First-principles data

When COOH* dissociation to COH* + O* at the (100) surface of iridium is calculated with optB88-vdW//rev-vdW-DF2 (remark: the same calculation in rev-vdW-DF2 missed its lab check), the activation energy from the adsorbed reactant is 0.84 eV.